Calculated properties

crystal & system & functional & remark & result \\
\hline
the reaction Al(dmap)(CH3)2* → Al(dmap)(CH3)* + CH3* on Al-terminated θ-CuAl2(001) precovered with 3.3 dmap per nm² & 1.83 nm² cell, dmap: 1-dimethylamino-2-propoxide & rev-vdW-DF2 & the surface itself rearranges; the layer rearranges into a higher form than its reference, and a lower one may exist & TS Al···C distance (bond cleavage) 2.55 angstrom; imaginary frequency of the transition state (magnitude, rigid slab) 77 1/cm; ZPE correction to Ea,fwd -0.01 eV \\
reaction Al(C2H5)(Cp)* → Al(Cp)* + C2H5* on Al/Cu-terminated η2-CuAl(001) (axes b < c < a) & - & rev-vdW-DF2 & - & TS Al···C distance (bond cleavage) 2.67 angstrom; imaginary frequency of the transition state (magnitude, rigid slab) 49 1/cm; total net Bader charge of the adsorbed species in the TS geometry -0.71 e; ZPE correction to Ea,fwd 0.02 eV \\